[PBEsol on r2SCAN+rVV10 geometries] orthorhombic (Pca2_1) Hf₀.₅Zr₀.₅O₂(001) ferroelectric capacitor with O-terminated RuO₂(100) electrodes at zero bias, 8 cation planes thick, ordered alloy, rutile RuO2 strained to fit the film, abrupt single-domain model, polarization counted from cubic fluorite, with 1/2 O removed and 1/2 F added for each outermost cation at its top interface (remark: not checked against measurements; an electrode reconstructed; sensitive to spin): difference in average electron barrier height of the two interfaces (polarization up minus down) = 0.32 eV
[ωB97X-D3(BJ)] gas-phase insertion pathway from SiCl(CH₃)₃ + SiHCl to CH₃Si(CH₃)₂SiHCl₂: separation in the product of the silicon and chlorine atoms whose bond was cleaved = 3.56 Å, Mayer's bond order for the ruptured silicon-chlorine bond in the reaction product = 0.00, Si-Si distance (new bond in the product) = 2.32 Å, Si-Si Mayer bond order (new bond in the product) = 0.89, new Si–Cl bond length in the product = 2.06 Å, Mayer's bond order for the new silicon-chlorine bond in the reaction product = 1.13
[r2SCAN+rVV10] (100)-cut slab of B1-MgO (Fm-3m) with 7 cationic layers and vacuum on both sides, bare 3×3 supercell of 79 Å² with 1 Sr substituting for Mg, dopants in cation layer 2 from the surface (remark: not checked against measurements): solution energy (taking up rock-salt SrO and giving off rock-salt MgO) = 2.780 eV per Sr, change in the vacuum level difference across the slab relative to the undoped slab (surface closer to the dopants minus surface farther away) = 0.04 eV
[r²SCAN] Mo (Im3̄m), Mn-H pair (Mn on Mo's site and interstitial H), supercell of 108 sites, pair distance 3.62 Å, 1 shared host neighbour, H with 4 neighbouring Mo: nearest H–Mo separation = 1.83 Å
[PBEsol on r2SCAN geometries] ordinary-density a-SiO₂ from a bond-switching model, with one extra Ag atom, total charge +2, EF halfway between the band edges, sample mean over cells with the metal at each cell's lowest-energy site (remark: not checked against measurements; the glass is a bond-switching model): solution energy referenced to bulk Ag = 5.67 eV, solution energy relative to a free Ag atom = 2.58 eV
[RPBE//rev-vdW-DF2] H₂O adsorbed on Ru(101̄5) precovered with 1.2 chd per nm², 1.69 nm² cell, chd: 1,3-cyclohexadiene (remark: the same calculation in rev-vdW-DF2 missed its lab check on clean surfaces; the clean surface's cell may differ in width): change in adsorption energy relative to the clean surface (positive = weaker binding) = 0.23 eV
[DLPNO-CCSD(T)/CBS//B3LYP-D4 plus ωB97M-V/SMD solvation] aqueous reaction of HF with Si(NH₂)₂(OH)–NHSiH₃ (a molecular model of silicon nitride) to cleave the Si–N linkage, no further explicit solvent waters, etchant at 1 M, associative pathway (remark: this method missed its lab check): G_rel of the reactant complex (RC) at 25 °C, with the infinitely separated reactants set to zero = -1.5 kJ/mol, relative Gibbs energy of TS1 (Si-F formation, 25 °C, separated reactants taken as zero) = 21.3 kJ/mol, Gibbs energy change from the separated reactants to the first intermediate (adduct) at 25 °C = -71.4 kJ/mol, Gibbs free energy change from the isolated reactants to the second transition state (hydrogen transfer) at 25 °C = 47.3 kJ/mol, G_rel of intermediate 2 (adduct, 25 °C, reference: reactants at infinite separation) = -6.4 kJ/mol, ΔG(TS3, Si–N cleavage) vs. separated reactants at 25 °C = 1.6 kJ/mol
[optB86b-vdW on r2SCAN geometries] AlRu (Pm3̄m), Zr diffusing by the vacancy mechanism, from substitutional Zr on the Ru sublattice plus an Ru vacancy, the most stable pair having Zr on an Al site (remark: not checked against measurements; an upper bound; activation energies built on it missed their lab check): 3D migration barrier = 2.44 eV, highest transition-state energy among the impurity hops, referenced to the ground-state impurity–vacancy complex = 1.52 eV
[r2SCAN on r2SCAN+rVV10 geometries] bare W(110), surface W atom (bonded to H and 10 W; level with the adsorbate-free surface's top heavy atom) beside intact adsorbed Ta(NMe2)5, coverage 0.88 per nm² (remark: partly dissociated, with a bond stretched by over 18%; at best metastable, as a reacted form is lower): initial-state Bader charge of W (no core hole) = 0.02 e, Bader charge of W with the core hole (hole charge included) = -0.56 e
[rev-vdW-DF2 on r2SCAN+rVV10 geometries] Sc adatom on a free-standing 1T-PtSe₂ monolayer with a nearest-neighbour Se divacancy across the layer, one vacancy in the top and one in the bottom face (remark: the same calculation in r2SCAN+rVV10 missed its lab check; a lower state that displaces an atom of the sheet isn't counted): binding strength at the deepest site, measured from the isolated atom (positive if bound) = 6.39 eV, energy of the lowest-energy site referenced to the adatom on the pristine sheet = -2.16 eV
[ωB97X-D3(BJ)] transition state of the gas-phase oxidative addition Ir(Me-amd)(CO) + H2 → IrH2(Me-amd)(CO), singlet path, step 2 of 2; Me-amd: N,N'-dimethylacetamidinate: H···H separation for the bond broken by the reaction = 0.89 Å, Mayer BO for the H-H bond that undergoes cleavage = 0.55, distance between the Ir and H atoms that become bonded in the reaction = 1.70 Å
[G0W0@ωB97X-D3(BJ)//ωB97X-D3(BJ)] gaseous Mo(cod)(CO), name: carbonyl(1,5-cyclooctadiene)molybdenum (remark: not checked against measurements): negative of the energy of occupied level 13 relative to vacuum, counted from the highest, degenerate levels grouped = 14.6 eV, negative of the energy of occupied level 14 relative to vacuum, counted from the highest, degenerate levels grouped = 15.2 eV, negative of the energy of occupied level 15 relative to vacuum, counted from the highest, degenerate levels grouped = 15.5 eV, negative of the energy of occupied level 16 relative to vacuum, counted from the highest, degenerate levels grouped = 16.3 eV, negative of the energy of occupied level 17 relative to vacuum, counted from the highest, degenerate levels grouped = 17.1 eV, negative of the energy of occupied level 18 relative to vacuum, counted from the highest, degenerate levels grouped = 17.4 eV